DFT results

r²SCAN run on AlAuS2 [Cc, No. 9] finished: nearest neighbours (Al–S) = 2.27 Å, nearest neighbours (Au–S) = 2.32 Å
r²SCAN run on Ag5La4Ni2 [P2/m, No. 10] finished: nearest neighbours (Ni–Ni) = 2.46 Å, nearest neighbours (Ni–Ag) = 2.74 Å, nearest neighbours (Ag–Ag) = 2.88 Å, nearest neighbours (La–Ni) = 2.91 Å
r²SCAN run on Ga4Pd5Sr2 [Fmmm, No. 69] finished: nearest neighbours (Pd–Ga) = 2.50 Å, nearest neighbours (Sr–Ga) = 3.29 Å
r2SCAN+rVV10 run on Yb2ZnSe4 [Fd-3m] finished: nearest neighbours (Zn–Se) = 2.46 Å, nearest neighbours (Yb–Se) = 2.81 Å
r²SCAN run on Sc2O2S [P-3m1] finished: nearest neighbours (Sc–O) = 2.11 Å, nearest neighbours (Sc–S) = 2.72 Å
r2SCAN+rVV10 run on NiPSr2 [R3m, No. 160] finished: nearest neighbours (Ni–P) = 2.32 Å, nearest neighbours (Sr–Ni) = 3.08 Å, nearest neighbours (Sr–P) = 3.08 Å
r²SCAN run on AlLaMgPt [Amm2, No. 38] finished: nearest neighbours (Pt–Al) = 2.64 Å, nearest neighbours (Mg–Pt) = 2.70 Å, nearest neighbours (La–Pt) = 2.83 Å
r²SCAN run on F6PdTl2 [P-3m1, No. 164] finished: nearest neighbours (Pd–F) = 1.93 Å, nearest neighbours (Tl–F) = 2.89 Å
r2SCAN+U run on CeCoF8Na2 [P2/m, No. 10] finished: nearest neighbours (Co–F) = 1.99 Å, nearest neighbours (Ce–F) = 2.21 Å, nearest neighbours (Na–F) = 2.23 Å
r²SCAN run on Ca2InRh3 [R-3m, No. 166] finished: nearest neighbours (Rh–In) = 2.68 Å, nearest neighbours (Ca–Rh) = 3.13 Å
r²SCAN run on Al2GeY [P4/mmm, No. 123] finished: nearest neighbours (Al–Al) = 2.94 Å, nearest neighbours (Y–Ge) = 2.94 Å
r²SCAN run on La2MgSnN [P4/mmm] finished: nearest neighbours (Mg–N) = 2.24 Å, nearest neighbours (La–N) = 2.58 Å, nearest neighbours (La–Sn) = 3.42 Å
r²SCAN run on AcCuO4Sr [Cmcm, No. 63] finished: nearest neighbours (Cu–O) = 1.94 Å, nearest neighbours (Ac–O) = 2.52 Å, nearest neighbours (Sr–O) = 2.52 Å
r²SCAN run on HfFe5 [F-43m] finished: nearest neighbours (Fe–Fe) = 2.41 Å, nearest neighbours (Hf–Fe) = 2.84 Å
r²SCAN run on CaO3Pd [Imma, No. 74] finished: nearest neighbours (Pd–O) = 2.00 Å, nearest neighbours (Ca–O) = 2.26 Å
r²SCAN run on B3NiV [Cmcm, No. 63] finished: nearest neighbours (B–B) = 1.72 Å, nearest neighbours (Ni–B) = 2.09 Å, nearest neighbours (V–B) = 2.27 Å
r²SCAN run on AuLa2Zn7 [P-4m2, No. 115] finished: nearest neighbours (Zn–Zn) = 2.46 Å, nearest neighbours (Au–Zn) = 2.59 Å, nearest neighbours (La–Zn) = 3.33 Å
r²SCAN run on InMgPdSc [F-43m, No. 216] finished: nearest neighbours (Mg–In) = 2.89 Å, nearest neighbours (Sc–Mg) = 2.89 Å, nearest neighbours (Sc–Pd) = 2.89 Å
r2SCAN+rVV10 run on C13H11ClN2O2 [P-1, No. 2] finished: nearest neighbours (H–N) = 1.05 Å, nearest neighbours (C–H) = 1.08 Å, nearest neighbours (O–N) = 1.23 Å, nearest neighbours (C–C) = 1.35 Å, nearest neighbours (H–Cl) = 2.03 Å
r2SCAN+rVV10 run on As4Se3Y8 [C2/m, No. 12] finished: nearest neighbours (Y–As) = 2.82 Å, nearest neighbours (Y–Se) = 2.87 Å
r²SCAN run on CrMnSc [I2_12_12_1, No. 24] finished: nearest neighbours (Cr–Mn) = 2.54 Å, nearest neighbours (Sc–Cr) = 2.97 Å
r²SCAN run on Na4CeTb3S8 [R-3m] finished: nearest neighbours (Tb–S) = 2.76 Å, nearest neighbours (Ce–S) = 2.83 Å, nearest neighbours (Na–S) = 2.89 Å
r2SCAN+rVV10 run on CdI8K3Tl3 [R-3m, No. 166] finished: nearest neighbours (Cd–I) = 3.04 Å, nearest neighbours (K–I) = 3.45 Å, nearest neighbours (Tl–I) = 3.47 Å
r²SCAN run on Ta2Rh5Pt [Pbam] finished: nearest neighbours (Ta–Rh) = 2.70 Å, nearest neighbours (Rh–Rh) = 2.73 Å, nearest neighbours (Rh–Pt) = 2.74 Å
r2SCAN+U+rVV10 run on ordered Rb0.5Li0.5FeCl3 [P1, No. 1] finished: nearest neighbours (Fe–Cl) = 2.30 Å, nearest neighbours (Li–Cl) = 2.34 Å, nearest neighbours (Rb–Cl) = 3.29 Å
r2SCAN+rVV10 run on C8H12Cl2N6O4 [C2/c] finished: nearest neighbours (H–N) = 1.01 Å, nearest neighbours (C–O) = 1.25 Å, nearest neighbours (C–N) = 1.33 Å, nearest neighbours (C–C) = 1.40 Å, nearest neighbours (C–Cl) = 1.74 Å
r2SCAN+rVV10 run on C6H7NS [P-1, No. 2] finished: nearest neighbours (C–H) = 1.08 Å, nearest neighbours (C–N) = 1.35 Å, nearest neighbours (C–C) = 1.36 Å, nearest neighbours (C–S) = 1.70 Å
r²SCAN run on Ta2Ti [P4_2/mnm, No. 136] finished: nearest neighbours (Ta–Ta) = 2.57 Å, nearest neighbours (Ti–Ti) = 2.73 Å
r²SCAN run on dizirconium carbide (Zr2C) [P-3m1, No. 164] finished: nearest neighbours (Zr–C) = 2.30 Å
r²SCAN run on Al2GaMn [I4/mmm, No. 139] finished: nearest neighbours (Al–Al) = 2.72 Å, nearest neighbours (Mn–Ga) = 2.72 Å
r²SCAN run on Al4Ir3La2Mg [P-4m2, No. 115] finished: nearest neighbours (Ir–Al) = 2.55 Å, nearest neighbours (Mg–Al) = 2.62 Å, nearest neighbours (La–Ir) = 3.19 Å
r2SCAN+rVV10 run on As2BaCdSr [Cmc2_1, No. 36] finished: nearest neighbours (Cd–As) = 2.71 Å, nearest neighbours (Sr–As) = 3.06 Å, nearest neighbours (Ba–As) = 3.26 Å